bare m-HfO$_2$($\bar{1}$11) surface, Cl atom (in Cl5W; bonded to W; Cl-W 2.34 Å) of reacted WCl6 (split into Cl5W (on Hf and O) and Cl (on Hf)), adsorbate coverage of 0.76 per nm² | r2SCAN+rVV10 (remark: other products may be lower) | z coordinate relative to the highest non-hydrogen atom of the slab without adsorbate 4.2 Å
bare (0001) face of beta-Si$_3$N$_4$, N atom (in C10H29N5Ta; bonded to 2 C and Ta; N-C 1.45 to 1.46 Å, N-Ta 1.99 Å) of reacted Ta(NMe2)5 (split into C8H23N4Ta (on N and Si), H (on N) and C2H6N (on Si)), adsorbate coverage of 0.67 per nm² | r2SCAN+rVV10 (remark: the surface is metastable, as it has a lower form; other products may be lower) | z coordinate relative to the highest non-hydrogen atom of the slab without adsorbate 3.3 Å